cubic Ir₇Rh [Fm3̄m] by r²SCAN -> formation energy per atom 0.0 eV/atom
orthorhombic In₂YbTe₄ [Cccm] by r2SCAN+rVV10 -> formation energy per atom -0.8 eV/atom
trigonal Nb₄TaHf [P3̄m1] by r²SCAN -> formation energy per atom 0.0 eV/atom
Na2TiO3 [C2/c] by HSE -> formation energy per atom -2.5 eV/atom; vs experimental value: Na2TiO3 (phase not stated): formation enthalpy = -1551.6 kJ/mol (298.15 K)
orthorhombic lithium magnesium germanate (Li₂MgGeO₄) [Pmn2₁] by r²SCAN -> formation energy per atom -2.4 eV/atom
RaSn3 [P63/mmc] by r²SCAN -> formation energy per atom -0.4 eV/atom
monoclinic VLi₂O₃ [C2/m] by r²SCAN -> formation energy per atom -2.5 eV/atom
rhombohedral Al₄PtLaGe₂ [R3̄m] by r2SCAN+rVV10 -> formation energy per atom -0.8 eV/atom
orthorhombic NiRb₂P₂ [Cmcm] by r2SCAN+rVV10 -> formation energy per atom -0.6 eV/atom
hexagonal BiSnCs [P6̄m2] by r2SCAN+rVV10 -> formation energy per atom -0.4 eV/atom
TlBa2YCu2O7 [P4/mmm] by r2SCAN+rVV10 -> formation energy per atom -2.1 eV/atom
trigonal LiSiCN₃ [P3m1] by HSE -> formation energy per atom -0.5 eV/atom
hexagonal Zn₄CuLa [P6̄m2] by r²SCAN -> formation energy per atom -0.3 eV/atom
monoclinic HfCu₂Tl₂Te₄ [C2/m] by r2SCAN+rVV10 -> formation energy per atom -0.5 eV/atom
Cs2SnGeBr6 [Amm2] by r2SCAN+rVV10 -> formation energy per atom -1.3 eV/atom
monoclinic K₄OBr₂ [C2/m] by vdW-DF-cx -> formation energy per atom -1.5 eV/atom
hexagonal lithium cadmium borate (LiCdBO₃) [P6̄] by r²SCAN -> formation energy per atom -2.1 eV/atom
cubic GaLa₂Li [Fm3̄m] by r²SCAN -> formation energy per atom -0.3 eV/atom
Ca3Ni4In4 [I-43m] by r²SCAN -> formation energy per atom -0.4 eV/atom
tetragonal Ag₇Pd₂Pr [P4/mmm] by r²SCAN -> formation energy per atom -0.2 eV/atom
XeCl2 [P42/mnm] by r2SCAN+D3 -> formation energy per atom -0.1 eV/atom
Rb2Nb3Sn5I [P-6m2] by r²SCAN -> formation energy per atom -0.4 eV/atom
trigonal diindium trisulfide by optB86b-vdW -> formation energy per atom -0.6 eV/atom; vs experimental value: In2S3 (SOL-A): formation enthalpy = -85 kcal/mol (298 K)
orthorhombic K₂TeS₂ [Imm2] by r2SCAN+rVV10 -> formation energy per atom -1.0 eV/atom
rhombohedral barium carbonate (BaCO₃) [R3m] by optB86b-vdW -> formation energy per atom -2.4 eV/atom; vs experimental value: BaCO3 (witherite, Pnma): formation enthalpy = -1216.3 kJ/mol, or -2.5212 eV/atom (298 K)
tetragonal Bi₂Sr₂ICl [P4/nmm] by rev-vdW-DF2 -> formation energy per atom -1.4 eV/atom
tetragonal Co₄ZrScSi₄ [P4/mmm] by r²SCAN -> formation energy per atom -0.7 eV/atom
monoclinic AlRu₂TcY₂ [C2/m] by GGA-PBEsol -> formation energy per atom -0.4 eV/atom
rhombohedral PbAgF₃ [R3c] by r2SCAN+rVV10 -> formation energy per atom -2.0 eV/atom
rhombohedral magnesium carbodiimide (MgCN₂) [R3̄m] by r²SCAN -> formation energy per atom -0.8 eV/atom; vs experimental value: formation enthalpy = -60.3 kcal/mol (298 K)
PtS2 [P-3m1] by HSE06+D3 -> formation energy per atom -0.4 eV/atom; vs experimental value: formation enthalpy = -26.64 kcal/mol (298 K)
Hf3InH2 [Ama2] by r2SCAN+rVV10 -> formation energy per atom -0.3 eV/atom